TiC (Fm-3m), interstitial Mg by optB86b-vdW on r2SCAN geometries (remark: not checked against measurements; it pushes an atom of C off its site) → heat of solution of Mg from bulk magnesium 7.29 eV
cubic purple plague (Fm-3m, No. 225), bound C–vacancy pair, with the vacancy on the Au site,, C next to 6 Al, including the vacancy's formation, C taken from CH4 with release of H2, removed Au referred to the pure element by PBEsol on rescaled r2SCAN geometries (remark: not checked against measurements) → heat of solution without zero-point correction 4.98 eV, heat of solution with the ZPE correction calculated in r2SCAN 4.37 eV
Ru_i in amorphous Y2Si2O7, charge 0, mean over cells' lowest sites by DD-PBE0 on r2SCAN geometries (remark: not checked against measurements; a learned potential made the glass) → solution energy referenced to the isolated Ru atom -1.55 eV
hexagonal ruthenium (P6_3/mmc, No. 194), W_{Ru} defect by optB86b-vdW on r2SCAN geometries (remark: not checked against measurements) → heat of solution of W from bulk tungsten -0.28 eV
cubic platinum dialuminide (Fm-3m, No. 225), bound C–vacancy pair, with the vacancy on the Al site,, C next to 4 Al and 1 Pt, host Pt displaced off the lattice sites, including the vacancy's formation, C taken from diamond, removed Al referred to the pure element by RPBE on rescaled r2SCAN geometries (remark: not checked against measurements) → heat of solution without zero-point correction 3.77 eV
cubic cobalt disilicide (Fm-3m, No. 225), Li_{Si} defect, rich limits set by the pure elements or spontaneous vacancies, ignoring other compounds by r²SCAN (remark: not checked against measurements) → E_sol(Li), Co-rich, μ_Li = E_bulk(Li) 0.99 eV, E_sol(Li), Si-rich, μ_Li = E_bulk(Li) 1.60 eV
Ru_i in amorphous Ta3N5, charge 0, mean over cells' lowest sites by DD-PBE0 on r2SCAN geometries (remark: not checked against measurements; a learned potential made the glass; charge or spin leaves the guest in some cells; the glass settled further in some cells) → solution energy referenced to the isolated Ru atom -5.62 eV
Al_i in amorphous W36Si14N50, relaxed from the largest voids, mean over sites by RPBE on r2SCAN geometries (remark: not checked against measurements; a learned potential made the glass; the glass settled further at some sites) → formation energy with μ_Al = E(bulk Al) -0.75 eV
Al_i in amorphous Ta3N5, charge +3, Fermi level at mid-gap, mean over cells' lowest sites by r²SCAN (remark: not checked against measurements; a learned potential made the glass) → formation energy with μ_Al = E(bulk Al) -3.90 eV, solution energy referenced to the isolated Al atom -7.48 eV
an extra Mo atom in amorphous Ti47N33O20, relaxed from the largest voids, mean over sites by RPBE on r2SCAN geometries (remark: not checked against measurements; a learned potential made the glass; the glass settled further at some sites) → formation energy with μ_Mo = E(bulk Mo) 1.61 eV
amorphous SiO2, one CO2 molecule, at one cell's lowest site, centred 3.09 Å from the nearest atom of the undisturbed glass, closest contact C to O 3.06 Å by r2SCAN+rVV10 (remark: not checked against measurements; a learned potential made the glass) → E_sol (vs. free gas, < 0 if bound) -0.47 eV, ZPE term in the dissolution energy 0.02 eV
amorphous SiO2 with one OH group to six Si (modelled as Si36O75H6), one H2O molecule, at one cell's lowest site, centred 2.41 Å from the nearest atom of the undisturbed glass, closest contact O to H 1.65 Å by PBE0-D3(BJ) on r2SCAN+rVV10 geometries (remark: not checked against measurements; the glass is a bond-switching model) → E_sol (vs. free gas, < 0 if bound) -0.76 eV
cubic iridium (Fm-3m, No. 225), Fe_{Ir} defect by r²SCAN (remark: not checked against measurements) → heat of solution of Fe from bulk iron -0.36 eV
Cu interstitial in carbon-doped oxide (SiCOH) with CH3:Si = 2:3, charge +1, Fermi level at mid-gap, mean over cells' lowest sites by r²SCAN (remark: not checked against measurements; the glass is a bond-switching model) → formation energy with μ_Cu = E(bulk Cu) 2.23 eV, solution energy referenced to the isolated Cu atom -1.67 eV
orthorhombic titanium monosilicide (Pnma, No. 62), bound F–vacancy pair, with the vacancy on the Si site,, F next to 3 Ti, including the vacancy's formation, F taken from F2 gas, removed Si referred to the pure element by PBEsol on rescaled r2SCAN geometries (remark: not checked against measurements) → heat of solution without zero-point correction -0.84 eV, heat of solution with the ZPE correction calculated in r2SCAN -0.82 eV
cubic rhodium aluminide (Pm-3m, No. 221), bound O–vacancy pair, with the vacancy on the Al site,, O next to 4 Al and 1 Rh, one Rh atom moved from its own site to a site of Al, including the vacancy's formation, O taken from H2O with release of H2, removed Al referred to the pure element by r²SCAN (remark: not checked against measurements) → heat of solution without zero-point correction 4.67 eV, zero-point-corrected energy of solution ΔE_sol 4.43 eV